MnGaB in C2/m was studied in r2SCAN, where its density of states N(E) averaged over approximately EF ± 0.4 eV equals 0.324 states/eV per atom.
Within HSE06, a two-dimensional structure of GeSb₂Se₄ (bilayer, 0° twist, Se atop Ge) (remark: doubtful: the k-mesh, or the interpolation on it, may be too coarse) is found to have a work function φ of 5.88 eV.